Simulation summary

HSE06 predicts that the (100) facet of Au1 Hf1 Ta1 [P4/nmm, no. 129] (8.6 Å thick film) has a density of states within about 0.2 eV of the Fermi level of 0.618 states/eV per atom.

HSEsol predicts that the (100) facet of Au4 Rh1 [I4/m, no. 87] (9.5 Å thick film) (remark: doubtful: it includes the strain energy of another functional's geometry) has a surface energy of 1.7 J/m².

HISS predicts that Cu3Au-type Ni$_{3}$In has a density of states within about 0.4 eV of the Fermi level of 0.290 states/eV per atom, a spin polarisation near the Fermi level of -12.02 % and a largest spin moment on one atom of 0.575 μB.

HSE06 predicts that Ga1 S4 Ta4 Te4 [F-43m, no. 216] has a formation energy of -0.8 eV per atom.

SCAN gives a cadmium atom occupying an aluminum lattice site (Cd$_{\mathrm{Al}}$) in β-Mn-type Mo$_{3}$Al$_{2}$C (substituted fraction x = 1/8) (remark: doubtful: it includes the strain energy of another functional's geometry) a substitution energy of 1.0 eV.

HSE06 predicts that Ba3 Os1 P6 Rh3 Ru2 [F222, no. 22] has a formation energy of -1.1 eV per atom.

vdW-DF gives a neutral mercury-site vacancy (V$_{\mathrm{Hg}}$) in F6 Hg1 Ni1 [R-3, no. 148] (32-atom supercell) a net spin moment of the cell of 2 μB and a largest spin moment on one atom of 0.237 μB.

GGA-PBEsol gives Al4 Cu1 Ni5 [P4/mmm, no. 123] an elastic constant C44 of 127.6 GPa and a Poisson's ratio (Hill average) of 0.349.

r²SCAN gives an aluminum atom occupying a platinum lattice site (Al$_{\mathrm{Pt}}$) (site 1 of 5) in Mn1 Nb1 Pt14 [P4/mmm, no. 123] (substituted fraction x = 1/28) a density of states within about 0.4 eV of the Fermi level of 0.845 states/eV per atom, a spin polarisation near the Fermi level of 3.39 % and a largest spin moment on one atom of 4.088 μB.

GGA-PBEsol predicts that a selenium atom occupying a ruthenium lattice site (Se$_{\mathrm{Ru}}$) in pyrite-type RuO$_{2}$ (with 25% selenium) has a density of states within about 0.4 eV of the Fermi level of 0.609 states/eV per atom.

GGA-PBEsol gives Na substituting for Nb in wolframite-type ScNbO4 [P2/c] (1 in 4) a net spin moment of the cell of 4 μB and a largest spin moment on one atom of 0.667 μB.

GGA-PBEsol gives In1 Li1 Mg1 O3 [Imm2, no. 44] (remark: doubtful) a hole mass (harmonic mean over directions) of 1.145 m_e.